orthorhombic As2SiO5 in Cmc2_1; MACE-MPA-0 (machine-learned potential) (remark: doubtful: it relaxed to a cell whose proportions differ from the given one's by over 8%); energy of formation -1.88 eV per atom
BaPdHgIn in R3m; AM05; energy of formation -0.45 eV per atom
tetragonal MgLaSn in I4/mmm; HSE06; energy of formation -0.73 eV per atom
cubic PdAg3 in Pm-3m; rMS-RPBEl; energy of formation -0.04 eV per atom
trigonal CrTi2SiC4 in P3m1; LDA (remark: doubtful: it includes the strain energy of another functional's geometry); energy of formation 0.08 eV per atom
monoclinic Cs4IrO4 in C2/m; MACE-MPA-0 (machine-learned potential); energy of formation -1.28 eV per atom
Ti3MoGe2 in P4/mmm; r²SCAN; energy of formation -0.44 eV per atom
monoclinic PbSn4S5 in C2/m; r²SCAN; energy of formation -0.47 eV per atom
tetragonal NbPd2Pt in P4/mmm; r²SCAN; energy of formation -0.41 eV per atom
tetragonal Na2SbO3F in I4mm; r²SCAN; energy of formation -1.97 eV per atom
rhombohedral BaMgCu2 in R3m; SevenNet-l3i5 (machine-learned potential); energy of formation -0.07 eV per atom
trigonal Sr2MgS3 in P-3m1; RPA@r2SCAN; energy of formation -2.24 eV per atom
orthorhombic Ba2Ta2O7 in Imma; SevenNet-l3i5 (machine-learned potential); energy of formation -2.97 eV per atom
orthorhombic AgNi5 in Pmmm; PBEsol; energy of formation 0.14 eV per atom
monoclinic HgZn3TeS3 in Cm; HSE06; energy of formation -0.67 eV per atom
monoclinic Zn4CdS2Te3 in Cm; PBEsol; energy of formation -0.52 eV per atom